Calculated properties

Task: estimate the r2SCAN result for CaAgBi in F-43m, cubic (remark: without LO-TO splitting).
Answer: highest zone-center phonon frequency 166 cm-1

Q: What does HSE06 give for GaBNP in Pmc2<sub>1</sub>, orthorhombic (remark: doubtful: it includes the strain energy of another functional's geometry)?
A: The formation energy is -0.35 eV/atom.

Task: estimate the BEEF-vdW result for WNbCu3Al3 in P4mm.
Answer: density of states within about 0.2 eV of the Fermi level 0.656 states/eV per atom

Task: estimate the PBEsol result for MgTlAsCl<sub>6</sub> in P312, trigonal (at the lattice parameters of MgTlSbCl<sub>6</sub>).
Answer: lowest optical phonon at the zone centre (negative if imaginary) 27.70 cm⁻¹